Calculated properties

compound  symmetry  case  method  remark  result
La$_7$Ir$_3$  P6$_3$mc, #186  neutral interstitial Ir, periodic cell with 40 atoms  GGA-PBEsol  -  DOS within ~0.4 eV of E$_F$ 0.992 states/eV per atom
hexagonal Co$_3$N  -  Zn atom occupying a Co lattice site, substitution level 1/18  HSE  doubtful: the cell isn't fully relaxed  DOS within ~0.4 eV of E$_F$ 0.084 states/eV per atom; electron spin polarization in an energy window around E$_F$ -3.74 %; total magnetic moment per cell 35 Bohr magnetons; max. atomic spin moment m$_s$ 2.296 Bohr magnetons
InGa3Al2Sb6  P2  -  r²SCAN  -  DOS within ~0.4 eV of E$_F$ 0.350 states/eV per atom
NiCu$_2$Ru$_6$  Immm, #71  -  GGA-PBEsol  -  DOS within ~0.4 eV of E$_F$ 0.858 states/eV per atom; excess enthalpy over a mechanical mixture of I4/mmm NiCu$_8$ and I4/mmm NiRu$_8$ 55.67 meV per atom
Mg6LaIn2  P4/mmm  -  GGA-PBEsol  -  DOS within ~0.4 eV of E$_F$ 0.416 states/eV per atom
Sc$_6$Mn$_3$AlGa$_2$C$_3$  C2/m, #12  -  r²SCAN  -  DOS within ~0.4 eV of E$_F$ 0.369 states/eV per atom; excess enthalpy over a mechanical mixture of P4/mmm Sc$_2$MnGaC and P4/mmm Sc$_2$MnAlC -0.592 meV per atom
Sc$_2$GeS  R$\bar{3}$m, #166  Cl atom occupying a S lattice site, substitution level 1/7  r²SCAN  -  DOS within ~0.4 eV of E$_F$ 0.224 states/eV per atom
Ti$_3$VC$_2$P$_2$  P3m1, #156  -  GGA-PBEsol  -  DOS within ~0.4 eV of E$_F$ 0.457 states/eV per atom
Ag$_7$Cu$_2$  C2/m, #12  -  r²SCAN+SOC  -  DOS within ~0.4 eV of E$_F$ 0.258 states/eV per atom
Pd$_6$ZnIn$_5$  C2/m, #12  Ag atom occupying a Pd lattice site (next to 7 In, 6 Pd and 1 Zn), substitution level 1/12  HISS  -  DOS within ~0.4 eV of E$_F$ 0.237 states/eV per atom
D022 NbAl$_3$  I4/mmm, #139  -  r²SCAN+rVV10  -  DOS within ~0.4 eV of E$_F$ 0.153 states/eV per atom
La$_2$Au$_4$Al$_3$Si  P$\bar{4}$m2, #115  Pd atom occupying an Au lattice site (site 1 of 3), substitution level 1/16  HSE  -  DOS within ~0.4 eV of E$_F$ 0.410 states/eV per atom
Mo$_2$CoAl$_9$  P1, #1  neutral Al vacancy defect (site 1 of 5), periodic cell with 36 atoms  HSE  -  DOS within ~0.4 eV of E$_F$ 0.324 states/eV per atom
LaIr$_3$Pt$_2$  P6/mmm, #191  -  TASK  -  DOS within ~0.4 eV of E$_F$ 0.712 states/eV per atom
L21 NbRu$_2$Al  -  Sb atom occupying a Ru lattice site, Sb doping level: 12.5%  GGA-PBEsol  -  DOS within ~0.4 eV of E$_F$ 0.668 states/eV per atom
Mg$_{12}$In$_3$Bi  P4/mmm, #123  neutral interstitial C, periodic cell with 32 atoms  HSE12s  doubtful  DOS within ~0.4 eV of E$_F$ 0.345 states/eV per atom
Sc$_3$HfC$_2$S$_2$  P3m1, #156  Te atom occupying a S lattice site (next to 3 Hf and 3 Sc), substitution level 1/8  GGA-PBEsol  -  DOS within ~0.4 eV of E$_F$ 0.275 states/eV per atom
NiTa$_2$Se$_6$  -  P atom occupying a Se lattice site (site 2 of 3) in a sheet, substitution level 1/18  r²SCAN  -  DOS within ~0.4 eV of E$_F$ 0.227 states/eV per atom
Ti$_3$TaC  C2/m, #12  neutral Ta vacancy defect, periodic cell with 30 atoms  r²SCAN  -  DOS within ~0.4 eV of E$_F$ 0.923 states/eV per atom
CrCuAl  P4/nmm, #129  neutral antisite Al on the Cu sublattice, periodic cell with 24 atoms  r²SCAN+rVV10  -  DOS within ~0.4 eV of E$_F$ 0.443 states/eV per atom
La$_9$InAl$_2$  P4/mmm, #123  Y atom occupying a La lattice site (site 3 of 4), substitution level 1/18  GGA-PBEsol  -  DOS within ~0.4 eV of E$_F$ 1.179 states/eV per atom
TiNbCo$_6$  P$\bar{6}$m2, #187  neutral Co vacancy defect (site 1 of 2), periodic cell with 24 atoms  r²SCAN  doubtful: the average over energy may be far from the value at the Fermi level itself, and can even change the other way  DOS within ~0.4 eV of E$_F$ 0.969 states/eV per atom
TiNbZnSn  Pmmm, #47  Sb atom occupying a Sn lattice site, substitution level 1/8  HSE  -  DOS within ~0.4 eV of E$_F$ 0.367 states/eV per atom
BaSr$_3$Cu$_2$  C2/m, #12  Pd atom occupying a Cu lattice site (site 2 of 2), substitution level 1/12  GGA-PBEsol  -  DOS within ~0.4 eV of E$_F$ 0.863 states/eV per atom